Calculated properties

When Cr(Fe) in Fe3Mn (space group P63/mmc, No. 194) (1 in 18) is calculated with PBEsol (remark: doubtful: the cells may be in different spin or electronic states, so their differences needn't come from the stated change), the density of states within about 0.4 eV of the Fermi level is 1.130 states/eV per atom, the spin polarisation near the Fermi level is -4.47 %, the net spin moment of the cell is 1.411 μB and the largest spin moment on one atom is 0.588 μB.
We ran HSE06 on the (111) surface of ScRh3 (space group Pm-3m) (4.5 Å film) (remark: doubtful: it includes the strain energy of another functional's geometry) and found that its surface energy is 2.07 J/m².
We ran HSE06 on B substituting for C (site 1 of 3) in ZrTi5C6 (space group P-3m1) (1 in 24) and found that its substitution energy is 1.44 eV.
We ran LDA on Ga substituting for Mo in scheelite-type CaMoO4 (space group I41/a) (1 in 4) (remark: doubtful: it includes the strain energy of another functional's geometry) and found that its substitution energy is 9.08 eV.
When Cd(Cr) in AuCrF6 (space group R-3, No. 148) (1 in 4) is calculated with LDA+U, the net spin moment of the cell is 6 μB and the largest spin moment on one atom is 2.237 μB.
We ran HSE06 on a (001) slab of HfPo (space group Fm-3m, No. 225) (11.9 Å film) and found that its work function is 3.48 eV.
When a (100) slab of Ag2MgGeS4 (space group I-4, No. 82) (8.5 Å film) is calculated with HSE06, the electron affinity is 4.29 eV.
We ran MACE-MPA-0 (machine-learned potential) on a (110) slab of rock-salt SnSe (space group Fm-3m, No. 225) (10.5 Å film) and found that its surface energy is 0.30 J/m².
We ran rVV10 on a neutral Se vacancy (site 3 of 3) in HfZrSSe3 (space group P2/m) (24-atom cell) (remark: doubtful: the moment doesn't fit the electron count, so bands are partly filled on this k-mesh) and found that its net spin moment of the cell is 1.601 μB and its largest spin moment on one atom is 0.251 μB.
When the (100) surface of In5P4Sb (space group Imm2) (8.5 Å film) is calculated with r2SCAN, the ionization potential is 5.29 eV.
Experimentally, MgTiO3 (geikielite, R-3) has a band gap of 3.7 eV. We ran HSE06 on LiNbO3-type MgTiO3 (space group R3c) and found that its calculated widest gap near the Fermi level is 5.112 eV and its calculated gap between filled and empty levels is 5.112 eV.
We ran HSE06 on Zr4AuGe (space group P4/mcc) and found that its density of states within about 0.4 eV of the Fermi level is 0.689 states/eV per atom.
When NbO2F (space group Imma, No. 74) is calculated with HSE06, the volume is 15.0 Å³ per atom.
We ran PBEsol on V(Pd)⁰ (next to 2 Bi, 8 Pd and 2 Ti) in BiPd6Ti (space group P4/mmm, No. 123) (32-atom cell, from the pure elements) and found that its formation energy is 1.58 eV.
When Ca2ZrO4 (space group Pbam) is calculated with HSEsol, the mean electron effective mass is 0.86 electron masses.
When Mn(Cu) in SnCu3 (space group P63/mmc, No. 194) (1 in 18) is calculated with r2SCAN, the density of states within about 0.4 eV of the Fermi level is 0.281 states/eV per atom, the spin polarisation near the Fermi level is -3.96 %, the net spin moment of the cell is 3.929 μB and the largest spin moment on one atom is 3.914 μB.
When a (0001) slab of RhIr2 (space group P-3m1, No. 164) (13.2 Å film) is calculated with TM, the density of states within about 0.2 eV of the Fermi level is 1.264 states/eV per atom.
When TaZrHf2S8 (space group Cm, No. 8) is calculated with rVV10, the density of states within about 0.4 eV of the Fermi level is 0.304 states/eV per atom.
We ran r2SCAN on V(O)⁰ (site 2 of 3) in Sn2BaO3 (space group Pca21, No. 29) (24-atom cell) and found that its calculated widest gap near the Fermi level is 0.515 eV and its calculated gap between filled and empty levels is 0.515 eV.
When a (100) slab of Co2La2Mg3 (space group C2/m, No. 12) (5.0 Å film) is calculated with PBEsol, the work function is 2.81 eV.
When Al2SiSe (space group I-42d, No. 122) is calculated with r2SCAN, the volume is 23.4 Å³ per atom.
When Ni(Ge) in Hg2CuTi-type CoMn2Ge (1 in 8) is calculated with MACE-MPA-0 (machine-learned potential), the substitution energy is 1.07 eV.
When a (001) slab of Mo2BC (space group Cmcm, No. 63) (9.1 Å film) is calculated with r2SCAN, the surface energy is 3.08 J/m².
We ran WC on TiWO4 (space group P21, No. 4) and found that its density of states within about 0.4 eV of the Fermi level is 0.375 states/eV per atom.